Computed values

| compound | case | theory | remark | initial-state ΔBE(O 1s) vs. the O mean in the defect-free film [eV] | initial-state chemical shift of the O 1s XPS binding energy from the same atom's defect-free value [eV] |
|---|---|---|---|---|---|
| am-InGaZnO$_4$ | O atom (bonded to 1 In, 1 Ga and 1 Zn; 3.13 Å from the defect) at an O vacancy (charge +2; the missing O was bonded to 2 In and 2 Ga; nearest metals Ga at 2.2 Å, In at 2.3 Å, Ga at 2.3 Å, In at 2.7 Å and Zn at 3.0 Å) | DFT-r2SCAN | not checked against measurements; a learned potential made the glass; includes a lasting rearrangement of the glass; without the cell's charged background, about 0.2 eV higher per unit of positive charge; with the core hole its sign may differ | -0.16 | 0.00 |